{"compound": "baddeleyite (ZrO2)", "system": "F interstitial defect complexed with Ge on the Zr site, lowest-energy structure taken separately for each charge", "method": "DFT-r2SCAN", "remark": "not checked against measurements", "relaxation volume in charge state -3 with the Fermi level at the valence band maximum [Å^3]": 18.2, "relaxation volume of the defect with charge -3, electron chemical potential at the CBM [Å^3]": 17.8, "dE_f/dε_∥ ((001) biaxial strain, tension positive, charge state -3, E_F = E_VBM) [meV/%]": -153, "formation energy change per unit tensile strain under [100] uniaxial stress, q = -3, E_F at the valence band maximum [meV/%]": -174}
{"compound": "amorphous InGaZnO4 (cooled at 270 K/ps)", "system": "O atom (bonded to 1 In, 1 Ga and 2 Zn; to 2 In and 2 Zn without the defect; 1.84 Å from the defect) at an O vacancy holding one H (charge +1; as H on metal; the missing O was bonded to 1 In, 1 Ga and 2 Zn; nearest metals Ga at 1.9 Å, In at 2.2 Å, Zn at 2.3 Å, Zn at 2.5 Å and Zn at 3.6 Å)", "method": "DFT-r2SCAN", "remark": "such values missed their lab check; a learned potential made the glass; includes a lasting rearrangement of the glass; the sign means little, as η is near 1", "electric quadrupole coupling constant C_Q of the O-17 nucleus [MHz]": -2.56, "η (EFG)": 0.98}
{"compound": "amorphous In2O3", "system": "O atom (bonded to 4 In at 2.11 to 2.59 Å) (the higher in coupling of 2 such), defect-free, quenched sample 4", "method": "LAK on r2SCAN geometries", "remark": "such values missed their lab check; a learned potential made the glass", "electric quadrupole coupling constant C_Q of the O-17 nucleus [MHz]": 3.48}
{"compound": "the reaction hfac* + O* → CF3C(O)CC(CF3)O* + OH* on Ir(111)", "system": "hfac: hexafluoroacetylacetonate", "method": "optB88-vdW//rev-vdW-DF2", "remark": "the same calculation in rev-vdW-DF2 missed its lab check", "activation barrier with respect to the separately adsorbed reactants [eV]": 1.16}
{"compound": "clean Cu(111)", "system": "full inhibitor layer of imidazole (bound by imidazole → C3H3N2* + ½ H2), 1.48 nm² surface unit cell, packing density 6.1 molecules/nm²", "method": "RPBE//r2SCAN+rVV10", "remark": "r2SCAN+rVV10 missed its lab check on layers' densities and losses", "mean ΔE_rxn per molecule [eV]": 0.90, "ΔE for re-adding the most weakly bound molecule to the layer [eV]": 1.72}
{"compound": "amorphous-phase Ga2O3", "system": "O atom (bonded to 3 Ga; 3.84 Å from the defect) at interstitial H (charge -1; as a hydroxyl; nearest metals Ga at 2.2 Å, Ga at 2.7 Å, Ga at 3.0 Å, Ga at 3.2 Å and Ga at 3.3 Å)", "method": "DFT-r2SCAN", "remark": "not checked against measurements; a learned potential made the glass; metals trap two of the electrons, and in HSE06 such forms are almost never as stable as charge +1; includes a lasting rearrangement of the glass; without the cell's charged background, about 0.2 eV higher per unit of positive charge; with the core hole its sign may differ", "initial-state O 1s core-level shift (CLS) from the mean O binding energy in the defect-free film [eV]": 0.61, "ΔE_B(O 1s, initial state) with respect to the same site in the defect-free cell [eV]": -0.26}
{"compound": "splitting of molecularly adsorbed O2 into 2 O adatoms on Al/Co-terminated CoAl(110)", "method": "harmonic transition-state theory on r2SCAN+rVV10//rev-vdW-DF2", "remark": "the same calculation in rev-vdW-DF2 missed its lab check on barriers; it probably has a faster way to split; the slab's lower magnetic state isn't used", "log10(k_1/s⁻¹), forward step, T = 200 °C": 12.3, "log10(k_1/s⁻¹), forward step, T = 300 °C": 12.5, "log10(k_1/s⁻¹), forward step, T = 400 °C": 12.6, "log10 of the reverse rate constant in s⁻¹ at 300 °C, per site at unit coverages": -26.0, "base-10 logarithm of the reactive sticking coefficient at 300 °C": 0.0}
{"compound": "aqueous cleavage of the Si-C bond of Si(OH)3-CH2NH2 (a cluster model of a low-k film, as made or after a plasma) by water", "system": "microsolvated by 3 additional waters, in pure water, associative channel", "method": "LC-ωPBE-D3(BJ)/SMD//B3LYP-D4", "remark": "this method missed its lab check; the change with temperature is unreliable", "log₁₀(k_TST/s⁻¹) per bond (pure H₂O, 80 °C)": -4.9, "log₁₀(k_TST/s⁻¹) per bond (pure H₂O, 160 °C)": -3.2}
{"compound": "IrSi", "space_group": "Pnma", "system": "(102) surface, outer planes as cut: Ir/Ir/Si/Ir at depths of 0.0/0.5/1.1/1.4 Å, axes: 5.6 × 3.3 × 6.3 Å", "method": "rev-vdW-DF2", "remark": "not checked against measurements", "surface energy per unit area (at mid-range chemical potentials) [J/m^2]": 2.5, "surface energy per unit area (Si-poor limit) [J/m^2]": 2.4, "surface energy per unit area (Si-rich limit) [J/m^2]": 2.7}
{"compound": "HfN", "space_group": "Fm-3m, cubic", "system": "W randomly substituted for Hf, 2.9 defects per 100 lattice sites, i.e. 6% of the Hf sublattice", "method": "DFT-PBEsol", "RMS atomic displacement from lattice sites [Å]": 0.03, "largest principal strain against the perfect crystal at equal volume (in any cell, uncertain by up to 2 points) [%]": 0.2}
{"compound": "P42/nmc-phase HfO2 whose cation sites are 6.25% La and whose anion sites are 3.12% F", "system": "σ = 0, single SQS configuration, Hf30La2O62F2", "method": "r2SCAN+rVV10", "volume per cation site [Å^3]": 33.83}
{"compound": "rutile SnO2", "space_group": "P42/mnm", "system": "N on O's site, charge 0, spin 1/2, about C2v symmetry, nucleus: Sn with 5 O at 2.03 to 2.07 Å and 1 N at 2.10 Å, 2.1 Å from the atom with the most spin", "method": "DFT-HSE06", "remark": "the isotropic part lacks core polarization", "isotropic ¹¹⁹Sn hyperfine coupling constant A_iso [MHz]": 313, "axial component b of the tin-119 hyperfine tensor (A∥ = A_iso + 2b) [MHz]": 9.26}